{"formula": "FrYS2", "sg": "P6_3/mmc", "xc": "LAK", "remark": "doubtful: it includes the strain energy of another functional's geometry", "enthalpy of formation [eV atom⁻¹]": -2.1}
{"formula": "Au2ZnSnSeTe3", "sg": "Cm", "xc": "SCAN", "remark": "doubtful: it includes the strain energy of another functional's geometry", "enthalpy of formation [eV atom⁻¹]": -0.2}
{"formula": "WNbMo3", "sg": "R3m", "xc": "rev-vdW-DF2", "remark": "doubtful: it includes the strain energy of another functional's geometry", "enthalpy of formation [eV atom⁻¹]": -0.1}
{"formula": "Ga3InS6", "sg": "R3", "xc": "SCAN+rVV10", "enthalpy of formation [eV atom⁻¹]": -0.7}
{"formula": "SnGe5", "sg": "P-4m2", "xc": "r²SCAN", "enthalpy of formation [eV atom⁻¹]": 0.0}
{"formula": "SnZn3Se2STe", "sg": "Cm", "xc": "r²SCAN", "enthalpy of formation [eV atom⁻¹]": -0.6}
{"formula": "Li4BaAs2", "sg": "R-3m", "xc": "r²SCAN", "enthalpy of formation [eV atom⁻¹]": -1.0}
{"formula": "FrCsTiCl6", "sg": "F-43m", "xc": "HSE06", "enthalpy of formation [eV atom⁻¹]": -2.0}